HSE06 on r2SCAN geometries predicts that a Ga atom (bonded to 4 O; 3.67 Å from the defect) (the lower in coupling of 2 such) at an O vacancy holding one H (charge -1; as H on metal; the missing O was bonded to 2 Ga and 2 Zn; nearest metals Ga at 1.8 Å, Zn at 2.6 Å, Zn at 2.8 Å, Zn at 3.3 Å and Zn at 3.4 Å) in Ga-Zn-O in the amorphous phase (Ga:Zn at. ratio 1:2) (remark: such values missed their lab check; a learned potential made the glass; metals trap two of the electrons, and in HSE06 such forms are almost never as stable as charge +1; includes a lasting rearrangement of the glass) has a quadrupole coupling C_Q of ⁷¹Ga of -11.8 MHz.
r2SCAN+rVV10 predicts that one Mo atom on free-standing monolayer 1T-TiS2 with two S vacancies, one in each face and as close as they can be (remark: this method missed its lab check; the empty opening is metastable; a lower state that displaces an atom of the sheet isn't counted) has a binding energy (at its deepest site, against the free atom, positive if bound) of 4.02 eV, an energy relative to bulk Mo (at its deepest site) of 1.97 eV and an energy relative to an adatom on the pristine sheet (at its deepest site) of 0.01 eV.
CCSD(T)//PBE0-D3(BJ) gives the gas-phase reaction InCl2(NEt2) → InCl2(NHEt) + C2H4 (remark: not checked against measurements) a reaction enthalpy at 298 K of 74.4 kJ/mol.
DFT (r2SCAN) predicts that one impact of a neutral 15 eV He atom on clean (100) surface of tungsten (incident along the normal, on a line that passes 0.53 Å from W at the top and 1.73 Å from W 1.5 Å below the top, slab at 0 K, at the moment of the greatest force on the projectile) (remark: not checked against measurements; one trajectory, not a mean) has a potential energy (relative to the slab at rest and the projectile far away) of 12.10 eV.
r2SCAN + a Boltzmann size-effect model predicts that NiSi (Pmmn) ((010) top surface, current along [100], single crystal with fully diffuse surfaces, with the a axis shorter than b) (remark: not checked against measurements; its bulk resistivity comes from a calculation that missed its lab check) has a thin-film resistivity at 295 K (5 nm thick) of 23.5 μΩ cm, a thin-film resistivity at 295 K (10 nm thick) of 17.8 μΩ cm and a thin-film resistivity at 295 K (20 nm thick) of 14.5 μΩ cm.
a mean-field microkinetic model on optB88-vdW//rev-vdW-DF2 (worse than guessing on published processes) gives Ru deposition on an Ru(0001) substrate by thermal ALD with sequential exposures to Ru(C(CH2)3)(CO)3 and HCHO (doses: 10 Pa for 2 s then 100 Pa for 10 s, with 5 s purges, tmm: trimethylenemethane) (remark: this model missed its lab check; the model has no sink for the precursor's carbon, so any that stays limits growth; no growth of Ru, with solid C favoured; that may be false, as this functional puts deposition too far uphill; not yet steady) a net Ru growth per cycle (100 °C) of 0.045 atoms/nm².
PBEsol ΔSCF on r2SCAN+rVV10 geometries predicts that an Al atom (bonded to 3 Cl, and to Al of the surface) of intact adsorbed AlCl3 on bare Al(111) (coverage 0.91 per nm²) (remark: its lab check passed, but had no case like this) has a core-level Al 2p3/2 binding energy (from the Fermi level, calibrated to one measured line) of 73.92 eV and a core-level Al 2p3/2 binding-energy shift (relative to the substrate's own line) of 1.28 eV.
rev-vdW-DF2 predicts that CH3CH2CH2/IrAl(110) with mixed Al/Ir termination has a shortest bond from adsorbate C to surface Ir of 2.20 Å and a longest C-C bond length within the adsorbate of 1.53 Å.